Within r2SCAN+rVV10, HoCrO4Br (space group C2/m) is found to have a volumetric mass density of 5.33 g/cm^3 and an energy relative to the most stable decomposition products of 20 meV/atom. Within r2SCAN+rVV10, In$_2$TeS$_2$ (space group Cc, monoclinic) is found to have a volumetric mass density of 4.77 g/cm^3, an energy relative to the most stable decomposition products of 64 meV/atom and an atomisation energy per atom of 3.38 eV atom⁻¹. Within r²SCAN, monoclinic HfMo$_2$O$_8$ (space group C2/c, monoclinic) is found to have a volumetric mass density of 5.83 g/cm^3, an energy relative to the most stable decomposition products of -6 meV/atom and an atomisation energy per atom of 6.22 eV atom⁻¹. GaAlSbAs (space group R3m, rhombohedral) was studied in r2SCAN+rVV10, where its volumetric mass density equals 4.72 g/cm^3, its energy relative to the most stable decomposition products equals 104 meV/atom and its atomisation energy per atom equals 3.46 eV atom⁻¹. Within r²SCAN, Y6MgSi2S14 (space group P3) is found to have a volumetric mass density of 3.68 g/cm^3, an energy relative to the most stable decomposition products of -4 meV/atom and an atomisation energy per atom of 5.28 eV atom⁻¹. Measurements on Y6MgSi2S14 (hexagonal, P63) find a density of 3.745 g/cm³ (single crystal, calculated from X-ray cell). NiSe (space group R$\bar{3}$m, rhombohedral) was studied in r2SCAN+rVV10, where its volumetric mass density equals 6.91 g/cm^3, its energy relative to the most stable decomposition products equals 142 meV/atom, its atomisation energy per atom equals 4.02 eV atom⁻¹ and its D(E$_F$) equals 0.52 per eV per atom. In experiments on NiSe (phase not stated), the density is 7.2 g/cm³ (300 K) and the cohesive energy is 728 kJ/mol (heats of formation). Al$_2$Se$_2$S (space group Cc, monoclinic) was studied in r2SCAN+rVV10, where its volumetric mass density equals 3.40 g/cm^3, its energy relative to the most stable decomposition products equals 14 meV/atom and its atomisation energy per atom equals 4.26 eV atom⁻¹. Cu16Al16PoSe16S15 (space group C2) was studied in r2SCANh, where its volumetric mass density equals 4.36 g/cm^3 and its energy relative to the most stable decomposition products equals 17 meV/atom. Ag2CuFeO4 (space group C2/m) was studied in r2SCAN+U, where its volumetric mass density equals 6.66 g/cm^3, its energy relative to the most stable decomposition products equals 37 meV/atom and its D(E$_F$) equals 0.28 per eV per atom. Within r²SCAN, hexagonal VSi$_2$ is found to have a volumetric mass density of 4.75 g/cm^3, an energy relative to the most stable decomposition products of -109 meV/atom, an atomisation energy per atom of 5.12 eV atom⁻¹ and a D(E$_F$) of 0.52 per eV per atom. As measured, it has a density of 4.71 g/cm³ (CrSi2 type, X-ray). Mn$_2$Ni (space group Immm, orthorhombic) was studied in r²SCAN, where its volumetric mass density equals 7.14 g/cm^3, its energy relative to the most stable decomposition products equals 2 meV/atom, its atomisation energy per atom equals 3.90 eV atom⁻¹ and its D(E$_F$) equals 0.53 per eV per atom. SnWO4 (space group Pnna) was studied in r²SCAN, where its volumetric mass density equals 7.36 g/cm^3, its energy relative to the most stable decomposition products equals 2 meV/atom and its atomisation energy per atom equals 5.79 eV atom⁻¹. Ag$_2$CdSiTeSe$_3$ (space group P1, triclinic) was studied in r2SCAN+rVV10, where its volumetric mass density equals 5.69 g/cm^3, its energy relative to the most stable decomposition products equals 51 meV/atom and its atomisation energy per atom equals 3.23 eV atom⁻¹. Within r2SCAN+rVV10, Zr$_4$NbTe$_4$ (space group I4/m, tetragonal) is found to have a volumetric mass density of 7.29 g/cm^3, an energy relative to the most stable decomposition products of 12 meV/atom, an atomisation energy per atom of 5.47 eV atom⁻¹ and a D(E$_F$) of 0.45 per eV per atom. V4SiSe4S4 (space group I-4m2) was studied in r2SCAN+rVV10, where its volumetric mass density equals 4.58 g/cm^3, its energy relative to the most stable decomposition products equals 80 meV/atom, its atomisation energy per atom equals 4.61 eV atom⁻¹ and its D(E$_F$) equals 0.16 per eV per atom. Within r²SCAN, Sr$_2$Mg$_{17}$H (space group C2, monoclinic) (spin-restricted) is found to have a volumetric mass density of 2.00 g/cm^3, an atomisation energy per atom of 1.81 eV atom⁻¹ and a D(E$_F$) of 0.381 per eV per atom. Within r²SCAN, LaNiGa$_2$ (space group Cmmm, orthorhombic) is found to have a volumetric mass density of 7.09 g/cm^3, an energy relative to the most stable decomposition products of -7 meV/atom, an atomisation energy per atom of 4.24 eV atom⁻¹ and a D(E$_F$) of 0.64 per eV per atom. Within r²SCAN, La$_2$FeSn$_4$ (space group Amm2, orthorhombic) is found to have a volumetric mass density of 7.08 g/cm^3, an energy relative to the most stable decomposition products of 47 meV/atom, an atomisation energy per atom of 4.23 eV atom⁻¹ and a D(E$_F$) of 0.44 per eV per atom. Sc$_2$TeO$_6$ (space group P4$_2$/mnm, tetragonal) was studied in r²SCAN, where its volumetric mass density equals 4.90 g/cm^3, its energy relative to the most stable decomposition products equals 11 meV/atom and its atomisation energy per atom equals 5.73 eV atom⁻¹. Y4IrSe3 (space group Cmmm) was studied in r2SCAN+rVV10, where its volumetric mass density equals 6.71 g/cm^3, its energy relative to the most stable decomposition products equals 31 meV/atom, its atomisation energy per atom equals 5.90 eV atom⁻¹ and its D(E$_F$) equals 0.41 per eV per atom. Within r²SCAN, TlAgS (space group Pnma) is found to have a volumetric mass density of 7.84 g/cm^3, an energy relative to the most stable decomposition products of 12 meV/atom and an atomisation energy per atom of 2.92 eV atom⁻¹. Within r²SCAN, LiHf$_2$N$_3$ (space group Immm, orthorhombic) is found to have a volumetric mass density of 9.93 g/cm^3, an energy relative to the most stable decomposition products of -103 meV/atom and an atomisation energy per atom of 6.56 eV atom⁻¹. Within r²SCAN, KBaAsO$_4$ (space group Pnma, orthorhombic) is found to have a volumetric mass density of 4.43 g/cm^3, an energy relative to the most stable decomposition products of -21 meV/atom and an atomisation energy per atom of 4.75 eV atom⁻¹. Within r²SCAN, Ta$_2$C (space group Pbcn, orthorhombic) is found to have a volumetric mass density of 15.02 g/cm^3, an energy relative to the most stable decomposition products of 51 meV/atom, an atomisation energy per atom of 8.49 eV atom⁻¹ and a D(E$_F$) of 0.28 per eV per atom. In experiments on Ta2C (hexagonal), the density is 15 g/cm³ and the cohesive energy is 8.58 eV per atom (atomization energy from thermochemical data at 298 K).